DFT results

We ran r²SCAN+U on the (110) surface of CoTiTaO6 [P4_2nm, #102] (spin polarization neglected) and found that its surface energy σ is 1.10 J m-2.
When the (010) surface of Ba8Sn3Sb4O24 [Cmmm, #65] is calculated with r2SCAN, the surface energy σ is 1.04 J m-2.
When NaZr6Co3NiSiAs6 [P3m1] is calculated with r2SCAN, the net spin moment is 0.00 Bohr magnetons per atom.
When SmBiO3 [Ibca] (no spin) is calculated with r2SCAN (remark: 4f levels left out), the computed E_gap is 1.93 eV.
We ran r2SCAN on the (110) surface of KBiO(SO4) [P-1, #2] and found that its surface energy σ is 0.30 J m-2.
We ran r2SCAN on MgNi12Si12 [Pmmm, #47] (spin polarization neglected) and found that its formation energy per atom is -0.41 eV atom⁻¹.
When ordered Na0.4Li1.6O [I4/mmm, #139] is calculated with r2SCAN, the computed E_gap is 4.95 eV.
We ran r2SCAN on the (110) surface of Y2ThSiON4 [Cmc2_1, #36] and found that its surface energy σ is 1.14 J m-2.
When Zr5Sn3N [P63/mcm] is calculated with r2SCAN, the density is 7.68 g/cm^3, the energy above the convex hull of competing phases is -18 meV per atom, the energy of cohesion is 5.73 eV atom⁻¹ and the density of states at the Fermi level is 0.50 per eV per atom.
We ran a learned potential, harmonic, on a structure that the potential relaxed and DFT didn't on KSrSc6Au8Ge8 [P3] and found that its minimum optical mode frequency at Γ from a machine-learning force field (MLFF, imaginary modes negative) is 16 1/cm, its ML-potential frequency of the top Gamma-point phonon excluding the LO shift is 255 1/cm, its lowest phonon frequency at cell-doubling wavevectors from a machine-learning potential (negative if imaginary) is 13 1/cm, its MLIP minimum phonon frequency ω_min (negative if imaginary, otherwise 0) is 0 1/cm, its highest phonon frequency from a machine-learned interatomic potential is 255 1/cm and its average phonon frequency from a machine-learning interatomic potential is 143 1/cm.
We ran r2SCAN on ZnBeS2 [Pca2_1, #29] and found that its m*_DOS,e is 0.52 m_0, its hole density-of-states effective mass is 1.48 m_0, its minimum CB to CB+1 separation ΔE_min around the CBM is 0.08 eV, its smallest principal value of the conduction-band effective mass tensor is 0.35 m_0, its electron effective mass in the heaviest direction is 1.13 m_0 and its splitting between the spin-up and spin-down conduction band minima is 0.00 eV.
When Ni3Si2 [Pnma, #62] is calculated with PBEsol, the formation energy per atom is -0.57 eV atom⁻¹. In experiments on Ni3Si2 (Cmc21), the formation enthalpy is -232.3 kJ/mol (298 K).